{"compound": "a-InGaZnO4 (cooling rate 270 K/ps)", "system": "O atom (bonded to 2 In, 1 Ga and 1 Zn at 1.99 to 2.20 Å), quenched sample no. 8, free of defects", "method": "LAK on r2SCAN geometries", "remark": "such values missed their lab check; a learned potential made the glass", "quadrupole coupling C_Q of ¹⁷O [MHz]": -2.39}
{"compound": "non-crystalline In–Ga–Zn oxide with [In]:[Ga]:[Zn] = 1:4:1", "system": "O atom (bonded to 1 In, 1 Ga and 1 Zn; 3.08 Å from the defect) at interstitial H (charge +1; as a hydroxyl; nearest metals In at 2.5 Å, In at 2.7 Å, Ga at 3.0 Å, In at 3.2 Å and In at 3.3 Å)", "method": "r2SCAN", "remark": "such values missed their lab check; a learned potential made the glass", "quadrupole coupling C_Q of ¹⁷O [MHz]": 5.25, "field-gradient asymmetry η": 0.58}
{"compound": "non-crystalline In–Ga–Zn oxide with [In]:[Ga]:[Zn] = 1:1:2", "system": "O atom (bonded to 3 In and 1 Zn; 2.99 Å from the defect) at an O vacancy holding one H (charge +1; as H on metal; the missing O was bonded to 3 In and 1 Zn; nearest metals Zn at 1.9 Å, In at 2.2 Å, In at 2.3 Å, In at 2.7 Å and Zn at 3.6 Å)", "method": "HSE06 on r2SCAN geometries", "remark": "such values missed their lab check; a learned potential made the glass; includes a lasting rearrangement of the glass", "quadrupole coupling C_Q of ¹⁷O [MHz]": -2.26}
{"compound": "amorphous In-Ga-Zn oxide (In:Ga:Zn = 4:2:3)", "system": "O atom (bonded to 3 In and 1 Zn; 3.04 Å from the defect) at an O vacancy holding one H (charge -1; as H on metal; the missing O was bonded to 2 In and 1 Ga; nearest metals Ga at 1.7 Å, In at 2.1 Å, Zn at 2.7 Å, In at 3.4 Å and Zn at 3.5 Å)", "method": "LAK on r2SCAN geometries", "remark": "such values missed their lab check; a learned potential made the glass; it may ionize in a larger cell; metals trap two of the electrons, and in HSE06 such forms are almost never as stable as charge +1; includes a lasting rearrangement of the glass; the sign means little, as η is near 1", "quadrupole coupling C_Q of ¹⁷O [MHz]": -2.28}
{"compound": "In-Ga-O in the amorphous phase (In:Ga at. ratio 3:1)", "system": "O atom (bonded to 3 In and 1 Ga at 2.00 to 2.18 Å), quenched sample no. 1, free of defects", "method": "HSE06 on r2SCAN geometries", "remark": "such values missed their lab check; a learned potential made the glass", "quadrupole coupling C_Q of ¹⁷O [MHz]": -1.66}
{"compound": "In-Zn-O in the amorphous phase (In:Zn at. ratio 1:5)", "system": "O atom (bonded to 4 Zn; 3.04 Å from the defect) at interstitial H (charge -1; as a hydroxyl; nearest metals In at 2.3 Å, Zn at 2.4 Å, Zn at 2.5 Å, Zn at 2.5 Å and Zn at 2.6 Å)", "method": "LAK on r2SCAN geometries", "remark": "such values missed their lab check; a learned potential made the glass; metals trap two of the electrons, and in HSE06 such forms are almost never as stable as charge +1", "quadrupole coupling C_Q of ¹⁷O [MHz]": -2.52}
{"compound": "non-crystalline In–Ga–Zn oxide with [In]:[Ga]:[Zn] = 1:3:2", "system": "O atom (bonded to 3 Ga; 3.73 Å from the defect) at interstitial H (charge +1; as a hydroxyl; nearest metals Ga at 2.5 Å, In at 2.6 Å, Zn at 2.7 Å, Ga at 2.9 Å and Ga at 3.3 Å)", "method": "r2SCAN", "remark": "such values missed their lab check; a learned potential made the glass", "quadrupole coupling C_Q of ¹⁷O [MHz]": 5.05, "field-gradient asymmetry η": 0.27}
{"compound": "amorphous In-Ga oxide (In:Ga = 1:5)", "system": "O atom (bonded to 1 In and 3 Ga at 1.91 to 2.33 Å), defect-free, quenched sample 1", "method": "HSE06 on r2SCAN geometries", "remark": "such values missed their lab check; a learned potential made the glass", "quadrupole coupling C_Q of ¹⁷O [MHz]": -2.01}
{"compound": "amorphous In-Ga-Zn oxide (In:Ga:Zn = 2:3:1)", "system": "O atom (bonded to 2 In and 1 Ga; 3.23 Å from the defect) at interstitial H (charge -1; as a hydroxyl; nearest metals Zn at 2.4 Å, In at 2.5 Å, In at 2.5 Å, In at 2.6 Å and In at 2.9 Å)", "method": "r2SCAN", "remark": "such values missed their lab check; a learned potential made the glass; metals trap two of the electrons, and in HSE06 such forms are almost never as stable as charge +1; includes a lasting rearrangement of the glass", "quadrupole coupling C_Q of ¹⁷O [MHz]": 4.78, "field-gradient asymmetry η": 0.41}
{"compound": "In-Zn-O in the amorphous phase (In:Zn at. ratio 1:1)", "system": "O atom (bonded to 2 In and 2 Zn; to 1 In and 2 Zn without the defect; 2.69 Å from the defect) at interstitial H (charge -1; as H on metal; nearest metals In at 1.8 Å, Zn at 2.3 Å, Zn at 2.7 Å, Zn at 2.9 Å and Zn at 3.0 Å)", "method": "HSE06 on r2SCAN geometries", "remark": "such values missed their lab check; a learned potential made the glass; usually not the lowest form at this charge; includes a lasting rearrangement of the glass; the sign means little, as η is near 1", "quadrupole coupling C_Q of ¹⁷O [MHz]": -2.31}
{"compound": "In2O3 with an amorphous structure", "system": "O atom (bonded to 4 In; 3.40 Å from the defect) at an O vacancy (charge 0; the missing O was bonded to 3 In; nearest metals In at 1.5 Å, In at 1.8 Å, In at 3.0 Å, In at 3.6 Å and In at 3.7 Å)", "method": "r2SCAN", "remark": "such values missed their lab check; a learned potential made the glass", "quadrupole coupling C_Q of ¹⁷O [MHz]": -3.84, "field-gradient asymmetry η": 0.66}
{"compound": "non-crystalline In–Ga–Zn oxide with [In]:[Ga]:[Zn] = 2:1:2", "system": "O atom (neighbours In at 2.06 Å (which has 4 O), In at 2.09 Å (5 O), In at 2.25 Å (6 O), In at 2.54 Å (7 O); 2.5 Å from the defect) at an O vacancy holding one H (charge +1; as H on metal; the missing O was bonded to 3 In; nearest metals In at 2.1 Å, In at 2.1 Å, In at 2.6 Å, In at 3.3 Å and Zn at 3.5 Å)", "method": "HSE06 on r2SCAN geometries", "remark": "such values missed their lab check; a learned potential made the glass", "quadrupole coupling C_Q of ¹⁷O [MHz]": 3.05, "field-gradient asymmetry η": 0.53}
{"compound": "non-crystalline In–Ga–Zn oxide with [In]:[Ga]:[Zn] = 2:1:1", "system": "O atom (bonded to 2 In and 1 Ga; 2.58 Å from the defect) at interstitial H (charge -1; as H on metal; nearest metals Ga at 1.8 Å, In at 2.1 Å, Zn at 2.6 Å, Zn at 2.7 Å and In at 3.0 Å)", "method": "LAK on r2SCAN geometries", "remark": "such values missed their lab check; a learned potential made the glass; usually not the lowest form at this charge", "quadrupole coupling C_Q of ¹⁷O [MHz]": 3.85}
{"compound": "Ga-Zn-O in the amorphous phase (Ga:Zn at. ratio 1:2)", "system": "O atom (bonded to 1 Ga and 3 Zn; 2.85 Å from the defect) (the higher in coupling of 2 such) at an O vacancy holding two H (charge +2; as one H on metal and a hydroxyl; the missing O was bonded to 2 Ga and 1 Zn; nearest metals Ga at 1.8 Å, Ga at 1.9 Å, Zn at 2.3 Å, Zn at 2.7 Å and Zn at 3.6 Å)", "method": "HSE06 on r2SCAN geometries", "remark": "such values missed their lab check; a learned potential made the glass", "quadrupole coupling C_Q of ¹⁷O [MHz]": 3.81}